When GaLuO3 in I4/mcm is calculated with SevenNet-0 (machine-learned potential), the cell volume per atom is 10.9 A^3/atom. When Ag3Ir in Cmmm (at 4 GPa) is calculated with r²SCAN, the unit cell dimension a is 2.818 Å, the length of lattice vector b is 4.702 Å, the lattice constant c is 9.667 Å, the ρ is 13.38 g/cm³, the ⟨dNN⟩ is 2.741 Å and the avg. NN distance at the Ag site (14 neighbors) is 2.951 Å. We ran r²SCAN on TlCsCl3 in Fm-3m and found that its ρ is 4.234 g/cm³, its ⟨dNN⟩ is 2.912 Å, its unit cell dimension a is 11.16 Å and its first-shell ⟨d⟩ at the Cl site is 2.606 Å. We ran PBEsol0 on B2NP in Cmm2 (at 4 GPa) and found that its calculated energy band gap is 1.21 eV. When Zn3Cd2Mg2O7 in R3m is calculated with SevenNet-0 (machine-learned potential) (remark: without LO-TO splitting), the highest phonon wavenumber at q = 0 (without LO–TO splitting) is 575 cm⁻¹. We ran PET-MAD-S 1.6 (machine-learned potential) on a sheet of BN (-1.2% uniaxial strain along a shortest lattice vector) and found that its ΔE vs. the undeformed cell is 2.971 meV atom⁻¹ and its uniaxial stress (tension positive) is -3.018 N/m. We ran LDA on ordered Ga0.5Al0.5P in P3m1 and found that its cell volume per atom is 19.8 A^3/atom. When a two-dimensional (2D) nanosheet of ordered InSe0.5S0.5 is calculated with GGA-PBEsol, the ⟨dNN⟩ is 2.550 Å, the vertical height h between the lowest and highest atoms is 5.428 Å, the unit cell dimension a is 3.921 Å, the length of lattice vector b is 6.782 Å and the avg. NN distance at the In site (4 neighbors) is 2.628 Å. We ran r²SCAN on HfY2SiO7 in Cm and found that its ρ is 5.162 g/cm³, its ⟨dNN⟩ is 1.850 Å, its unit cell dimension a is 6.809 Å, its length of lattice vector b is 9.235 Å, its lattice constant c is 5.175 Å and its β (conventional cell) is 101.1 °. When NbWMo in P3m1 (-3% biaxial strain in the (0001) plane, other dimensions held) is calculated with PET-OMat-S (machine-learned potential), the ΔE vs. the undeformed cell is 54.00 meV atom⁻¹ and the mean in-plane stress (negative in compression) is -18.82 GPa. When SnHfO4 in P2_1/m is calculated with PBE0@PBE, the calculated energy band gap is 5.11 eV. When ordered Ge0.75Si1.25C in Pm (+1.6% biaxial strain in the (100) plane) is calculated with GGA-PBE (remark: doubtful), the ΔE vs. the undeformed cell is 3.376 meV atom⁻¹.